DFT results

At the DFT (r2SCAN) level, the Hf-Ti-Nb compound HfTi2Nb2 [No. 11] shows a R at λ = 450 nm of 52 %, a R at λ = 550 nm of 56 %, a R at λ = 633 nm of 63 % and a R at λ = 650 nm of 64 %.
According to DFT (r2SCAN), the Y-Au-Zn-Al compound YAu4ZnAl2 [No. 166] has an Al 3p orbital occupancy per atom of 2.6 and a centroid of the occupied Al 3p PDOS (EF = 0) of -3.95 eV.
At the DFT (r2SCAN) level, calcium nickel tin antimonide (Ca2Ni4SnSb3) [No. 115] shows a Ni 3d orbital occupancy per atom of 9.0, a centroid of the occupied Ni 3d PDOS (EF = 0) of -1.87 eV, a Sn 5s orbital occupancy per atom of 1.5, a centroid of the occupied Sn 5s PDOS (EF = 0) of -7.73 eV, a Sn 5p orbital occupancy per atom of 3.1 and a centroid of the occupied Sn 5p PDOS (EF = 0) of -3.48 eV.
According to r2SCAN+rVV10 shifted to the HSE06 gap, Cs2TiI2Br4 [No. 139] has a calculated energy difference ΔE (absorption onset minus band gap) of 0.14 eV, a lowest photon energy with direct absorption coefficient α_dir ≥ 10 μm⁻¹ of 2.50 eV, an α at 589 nm (direct transitions only) of 0.00 per μm and an ideal PCE at 0.5 μm absorber thickness (direct transitions only) of 16.4 %.
At the r2SCAN+rVV10 level, NiH3IO6·6H2O [No. 7] shows a net spin moment of 0.1 μB per atom.
At the r2SCAN+U level, LiNiGeO4 [No. 74] shows an energy separation between the spin-up and spin-down valence band maxima of 1.21 eV and an opposite-spin CBM relative to the overall CBM of 1.56 eV.
At the DFT (r2SCAN) level, RaCO3 [No. 62] shows a splitting of the top two valence bands of 0.00 eV.
At the r2SCAN+rVV10 level, Cd(NH3)2S [No. 15] shows a hole effective mass along [001] of 0.60 m_e, an effective hole mass parallel to b of 3.1 m_e and an effective mass of holes normal to the (100) plane of 19 m_e.
At the r2SCAN+rVV10 level, ordered AgI0.5Br0.25Cl0.25 [No. 121] shows an electron eff. mass (ab plane) of 0.21 m_e and an electron effective mass along c of 0.22 m_e.
According to DFT (r2SCAN), the Mo-Co-Ir compound Mo2Co3Ir3 [No. 6] has a second-order elastic constant C46 of -3.4 GPa.
At the DFT (r2SCAN) level, the Hf-Zr-Ni-Rh compound HfZrNiRh [No. 216] shows a R at λ = 450 nm of 37 %, a R at λ = 550 nm of 38 %, a R at λ = 633 nm of 52 % and a R at λ = 650 nm of 58 %.
According to DFT (r2SCAN), Ba2Au4Zn3In [P-4m2] has an E_form of -0.6 eV per atom.